Bi<sub>3</sub>Ni<sub>3</sub>Ti<sub>2</sub> in Cm
functional: r2SCAN+rVV10
formation enthalpy: -0.25 eV atom⁻¹

La<sub>3</sub>Si<sub>3</sub>Sb in Cmcm
functional: r2SCAN
formation enthalpy: -0.93 eV atom⁻¹

MnLuC in P4<sub>2</sub>/mmc
functional: PBEsol
formation enthalpy: -0.20 eV atom⁻¹

Mn<sub>2</sub>Ti<sub>3</sub>Si<sub>3</sub> in P6<sub>3</sub>/mcm
functional: r2SCAN
rigidity modulus: 88 GPa
E: 221 GPa